Computed values

A neutral aluminum vacancy defect in AgCd2AlSe4 (I-42m, #121) (relative to the pure elements, supercell of 32 atoms) was studied in PET-MAD-S 1.6 (machine-learned potential), where its defect formation energy equals 5.10 eV.

Within PBEsol, a neutral V-on-Ti antisite (site 2 of 2) in Ti3V2C5 (C2/m) (30-atom cell) is found to have a density of states N(E) averaged over approximately EF ± 0.4 eV of 0.377 states/eV per atom.

The (010) face of double perovskite Sr2ScSbO6 (P21/c, #14) (11.4 Å slab) was studied in r²SCAN+rVV10, where its electron affinity equals 3.56 eV.

AgPb2ClBr4 (C2/m) was studied in HSE06, where its calculated maximum bandgap in the neighbourhood of the Fermi energy equals 3.060 eV and its calculated gap between the highest occupied and lowest unoccupied levels equals 3.060 eV.

Y6In2N (Fm-3m, #225) was studied in PBEsol (remark: doubtful), where its density of states N(E) averaged over approximately EF ± 0.4 eV equals 0.708 states/eV per atom.

Within r²SCAN, the (10-11) surface of Mo6Ni7 (R-3m) (8.0 Å film) is found to have an electron work function of 4.45 eV.

A (111) film of Mn3Sb (about 9 Å thick, with Rh for the outermost Mn) was studied in LDA, where its calculated energy band gap equals 0.00 eV.

A neutral nickel vacancy defect (site 1 of 3) in Ba6Ni5O15 (R32, #155) (simulation box of 26 atoms) was studied in PBEsol, where its net magnetic moment of the simulation cell (spin only) equals 2 μ_B and its maximum site-projected spin moment equals 0.249 μ_B.

Cd2Zn3Se5 (I-4m2, #119) was studied in Stillinger-Weber (force field), where its atomic volume equals 24.6 Å³/atom.

Within PBEsol, a thallium dopant on a cadmium site in BeCd3Se4 (P-43m, #215) (1 in every 12 substituted) is found to have a substitution energy E_sub of 1.37 eV.

Within AM05, In4Al4N2As3P3 (Cm, #8) (remark: doubtful: it includes the strain energy of another functional's geometry) is found to have a formation energy per atom of -0.27 eV/atom.

Within r²SCAN, a hafnium dopant on a molybdenum site (site 2 of 3) in Nb9Mo7 (Pm-3m, #221) (1 in every 14 substituted) is found to have a density of states N(E) averaged over approximately EF ± 0.4 eV of 0.830 states/eV per atom.